Calculated properties

| crystal | space group | theory | result |
|---|---|---|---|
| Zn2Ga3Al2 | No. 71 | r²SCAN | volume-normalized absorption cross section of a small nanosphere in water (400–700 nm) 4.9 μm²/μm³; volume-normalized absorption cross section of a small nanosphere in water (700–1350 nm) 1.5 μm²/μm³ |
| Y2MgSn | P4/mmm | r²SCAN | volume-normalized absorption cross section of a small nanosphere in water (400–700 nm) 16 μm²/μm³; volume-normalized absorption cross section of a small nanosphere in water (700–1350 nm) 6.9 μm²/μm³ |
| NbMnNiPt | No. 47 | r²SCAN | E_form -0.41 eV atom⁻¹ |
| K2SrPbCl6 | No. 14 | r²SCAN+rVV10 | E_form -2.21 eV atom⁻¹ |